Computed values

crystal  case  theory  remark  binding energy (positive if bound) relative to interstitial H 8.5 Å into the Si (Fermi level at the VBM of Si) [eV]  binding energy (positive if bound) relative to interstitial H 8.5 Å into the Si (Fermi level at mid-gap of Si) [eV]  binding energy (positive if bound) relative to interstitial H 8.5 Å into the Si (Fermi level at the CBM of Si) [eV]
H-decorated Pt_Si near the (001) Si–Si₃N₄ interface  3.9 angstroms inside the silicon from interface 1  r2SCAN meta-GGA  one site in one model; not checked against measurements  0.78  1.09  1.50